Ga2BAs3 (Cmc21) by MACE-MPA-0 (machine-learned potential) => mixing energy relative to BAs and GaAs in the P63mc structure 144.8 meV/atom